Simulation summary

Task: estimate the PBEsol result for TiMoN2 (P-6m2) (at 6 GPa).
Answer: lowest optical phonon at the zone centre (negative if imaginary) 254.2 cm⁻¹

When ZnO (phase not stated) is measured, the electron mass is 0.27 m_e (4 K).
Task: estimate the GLLB-SC result for rock-salt ZnO.
Answer: mean electron effective mass 0.22 electron masses

Q: What does PBEsol give for Cs2HgBr4 (P21)?
A: The formation energy is -1.39 eV per atom.

Task: estimate the PBE result for GeSn3C6 (Cm).
Answer: mean distance from the Sn site to its first shell of neighbours 2.485 Å